Computed values

1. cubic BAs (F-43m, #216): r2SCAN+D3(BJ)-ATM ε(0) 9.3
2. simple cubic Bi (Pm-3m, #221): PBE bulk modulus B_0 46 GPa; vs lab value: Bi (R-3m): bulk modulus 31.5 GPa (300 K)